Simulation summary

| Crystal | System | Method | Remark | Shift of the vacuum level by the adsorbate (relative to the adsorbate-free surface) [eV] |
|---|---|---|---|---|
| bare GaN(10-10) | intact adsorbed H2O2, coverage 1.01 per nm² | r2SCAN on r2SCAN+rVV10 geometries | at best metastable, as a reacted form is lower | -0.20 |
| hydroxylated monoclinic HfO2(-111) surface (2.3 terminal OH/nm², 2.3 bridging OH/nm²) | intact adsorbed SF4, adsorbed at a surface density of 0.76 × 10¹⁴ per cm² | r2SCAN on r2SCAN+rVV10 geometries | partly dissociated, with a bond stretched by over 18%; at best metastable, as a reacted form is lower | 0.00 |
| bare monoclinic-phase ZrO2 (-111) substrate | reacted CF3COOH (split into C2F3O2 (on Zr) and H (on O)), adsorbed at a surface density of 0.75 × 10¹⁴ per cm² | r2SCAN on r2SCAN+rVV10 geometries | other products may be lower | 0.23 |
| hydroxylated wurtzite ZnO(0001) with a bridging OH density of 5.6 × 10¹⁴ cm⁻² | intact adsorbed CO, adsorbed at a surface density of 0.92 × 10¹⁴ per cm² | r2SCAN on r2SCAN+rVV10 geometries | the slab has an unscreened polarization field; a bond of the surface opens | 1.19 |